Calculated properties

Q: What does r²SCAN+rVV10 give for the reaction WF6 → WF5* + F* at a full inhibitor layer of bis(dimethylamino)dimethylsilane (bound by SiMe2(NMe2)2 → SiC4H12N* + C2H6N*; 1.1 per nm²), less one molecule per cell, on clean TiN(100) (1.78 nm² supercell) (remark: its electronic state is in doubt)?
A: The d<sub>TS</sub>(W–F), reacting atoms is 2.82 Å, the d<sub>TS</sub>(W–Ti), reacting atoms is 2.66 Å and the d<sub>TS</sub>(F–Ti), reacting atoms is 2.00 Å.